crystal & space group & method & result \\
\hline
monoclinic HPbSeCl & C2/m & r2SCAN+rVV10 & average distance d_avg from Cl to the 3 nearest atoms 2.873 Å \\
monoclinic AgCdCl3 & C2/m & PBEsol & average distance d_avg from Cl to the 3 nearest atoms 2.583 Å \\
monoclinic ordered SbSeBr0.5Cl0.5 & Cm & r2SCAN+D3(BJ) & average distance d_avg from Cl to the 3 nearest atoms 2.884 Å; average distance d_avg from Br to the 3 nearest atoms 3.011 Å \\
monoclinic ordered InI0.5Cl0.5 & C2/m & PBEsol & average distance d_avg from Cl to the 3 nearest atoms 2.871 Å \\
monoclinic ordered SbSeI0.5Cl0.5 & C2/m & r2SCAN+D3(BJ) & average distance d_avg from Cl to the 3 nearest atoms 2.862 Å; average distance d_avg from I to the 3 nearest atoms 3.181 Å \\